Q: What does hybrid DFT (HSE06) give for a substitutional B impurity at the C site next to a substitutional Ga impurity at the Si site in 4H-SiC (lowest formation energy configuration for each q) (remark: not checked against measurements)?
A: The lowest principal value of the elastic dipole (positive if it expands the crystal) (charge 0) is 4.0 eV, the middle principal value of the elastic dipole (positive if it expands the crystal) (charge 0) is 17.1 eV and the highest principal value of the elastic dipole (positive if it expands the crystal) (charge 0) is 18.1 eV.

Task: estimate the DD-r2SCAN result for Sc on Hf's site next to interstitial Cu in monoclinic HfO2 (P21/c) (in its lowest form at each charge) (remark: not checked against measurements).
Answer: lowest principal value of the elastic dipole (positive if it expands the crystal) (charge 0) 2.5 eV, middle principal value of the elastic dipole (positive if it expands the crystal) (charge 0) 5.4 eV and highest principal value of the elastic dipole (positive if it expands the crystal) (charge 0) 11.1 eV